According to hybrid DFT (HSE06), the point defect Liᵢ in wurtzite AlN (each chemical potential set to the energy per atom of the pure element) (remark: a lower state may be missing; not checked against measurements) has a ΔHf (EF = E_VBM + Eg/2) of 1.33 eV, a favored charge state for the Fermi level at the gap center of 1 e and an energy of formation for net charge +1 with the electron chemical potential at the VBM of -1.47 eV.

At the hybrid DFT (HSE06) level, the point defect Fᵢ in zincblende AlAs (space group #216) (each chemical potential set to the energy per atom of the pure element) (remark: a lower state may be missing; not checked against measurements) shows a ΔHf (EF = E_VBM + Eg/2) of -2.68 eV, a favored charge state for the Fermi level at the gap center of -1 e, an energy of formation for net charge +1 with the electron chemical potential at the VBM of -2.54 eV and an energy of formation for net charge -1 with the electron chemical potential at the VBM of -1.64 eV.

According to rev-vdW-DF2 with HSE06 band edges, the point defect Hf_Mo in 2H-MoSe₂ (each chemical potential set to the energy per atom of the pure element) (remark: not checked against measurements) has a ΔHf (EF = E_VBM + Eg/2) of -0.95 eV and a favored charge state for the Fermi level at the gap center of -2 e.

According to rev-vdW-DF2 with HSE06 band edges, the point defect Zn_Ga in zincblende GaP (space group #216) (each chemical potential set to the energy per atom of the pure element) (remark: not checked against measurements) has a ΔHf (EF = E_VBM + Eg/2) of 0.21 eV and a favored charge state for the Fermi level at the gap center of -1 e.